Computed values

Task: estimate the r2SCAN+U result for Mo2O3(PO4)2 [P-1, triclinic].
Answer: calculated minimum vertical gap between the valence and conduction bands 2.12 eV

Task: estimate the r2SCAN+U result for CsCrCl3 (cesium chromium trichloride) [Cc, monoclinic].
Answer: calculated minimum vertical gap between the valence and conduction bands 1.06 eV